{"formula": "Ti₆CuAl₅", "sg": "Cmmm, orthorhombic", "xc": "r2SCAN+SOC", "average DOS within approximately ±0.4 eV of the Fermi level [states/eV per atom]": 0.849}
{"formula": "Ba₆ScPbO₂", "sg": "Fm-3m, cubic", "xc": "DFT-PBEsol", "Voigt–Reuss–Hill shear modulus [GPa]": 19.23, "isotropic Young's modulus in the Voigt–Reuss–Hill (VRH) scheme [GPa]": 48.53, "Ba₃ScO–Ba₃PbO mixing energy (Pm-3m endmembers as reference) [meV per atom]": 39.80, "νH": 0.262, "polycrystalline longitudinal sound velocity [km/s]": 3.229, "vt (polycrystal) [km/s]": 1.835}
{"formula": "WIr₃Co₂", "case": "(110)-oriented slab, about 8 Å thick (on the ordered crystal's own axes), with Cu for the outermost Co", "xc": "DFT-r2SCAN", "net magnetic moment μ [μB per atom]": 0.47}
{"formula": "Ba₂Cu₂HfS₅", "sg": "C2/m, monoclinic", "case": "(010) facet, 7.8 Å film", "xc": "HISS", "calculated direct gap Eg,dir [eV]": 2.640}
{"formula": "VNi₂Ge", "sg": "P2₁/m, monoclinic", "case": "(010) facet, 5.7 Å film", "xc": "DFT-r2SCAN", "calculated energy band gap [eV]": 0.00}
{"formula": "TlGeVCl₆", "sg": "P312, trigonal", "case": "neutral vanadium self-interstitial, 27-atom cell", "xc": "r2SCAN+rVV10", "calculated largest energy gap near the Fermi level [eV]": 1.423, "calculated energy gap between occupied and unoccupied states [eV]": 0.064}
{"formula": "RbKPtTe₂", "sg": "Imm2, orthorhombic", "xc": "DFT-r2SCAN", "formation enthalpy [eV atom⁻¹]": -0.96}
{"formula": "Al₃P₂As", "sg": "P3m1, trigonal", "case": "neutral hydrogen interstitial defect, 24-atom cell, from the pure elements", "xc": "SCAN", "remark": "doubtful: it includes the strain energy of another functional's geometry", "formation energy [eV]": 2.19}